First-principles data

| crystal | space group | functional | result |
|---|---|---|---|
| Ti$_2$BC | P-3m1 | r2SCAN | r2SCAN (∂p/∂T)_V at room temperature 2.65 MPa/K |
| NaLi2Br3 | P-3m1 | r2SCAN | r2SCAN (∂p/∂T)_V at room temperature 3.84 MPa/K; adiabatic temperature change with pressure dT_ad/dP (300 K, r2SCAN) 25.4 K/GPa |
| B1 zirconium monocarbide | - | r2SCAN | r2SCAN (∂p/∂T)_V at room temperature 3.96 MPa/K |